DFT results

Crystal	Case	Method	Remark	Result
amorphous Ta2O5 with 4.7 OH per nm²	reaction O-H* + O-TaCl4* → (O)2TaCl3* + HCl (later ligand exchange; following O-H* + TaCl5 → O-TaCl4* + HCl; the grafted Ta is bonded to one O of the surface; one surface proton has also moved), 1.27 nm² cell	r2SCAN+rVV10	one patch of a glass that a learned potential made	Bader charge of the reacting O atom at the transition state -1.22 e; Bader charge of the reacting H atom at the transition state 0.50 e; Bader charge of the reacting Ta atom at the transition state 2.78 e; Bader charge of the reacting Cl atom at the transition state -0.54 e
amorphous SiO2 with 4.1 F per nm²	etch step (*O)2SiF2 + CF3(g) → (*O)SiF2(CF3) + *O• (CF3• breaking the Si-O back bond, from the Si side; once the site has reacted with 1 HF), at a site where one Si atom starts bonded to F at 1.56, F at 1.57, O at 1.60, O at 1.60 Å, 1.45 nm² cell	r2SCAN+rVV10	one patch of a glass that a learned potential made; one site of one small amorphous model; the surface is metastable, as it has a lower form	Bader charge of the reacting O atom at the transition state -1.03 e; Bader charge of the reacting Si atom at the transition state 3.31 e; Bader charge of the reacting C atom at the transition state 1.27 e
hydroxylated α-Al2O3(0001), with 15.3 bridging OH per nm²	reaction CoCp(CO)2 → Co(C5H5)(CO)* + CO (neutral ligand's displacement), 1.37 nm² cell	r2SCAN+rVV10	a structure isn't fully relaxed; its electronic state is in doubt	Bader charge of the reacting O atom at the transition state -1.45 e; Bader charge of the reacting Co atom at the transition state 0.87 e; Bader charge of the reacting C atom at the transition state 1.05 e